Q: What does PBEsol+D3 give for the (001) surface plane of cotunnite-type barium chloride (18.7 Å film)?
A: The valence band maximum below the vacuum level is 6.76 eV.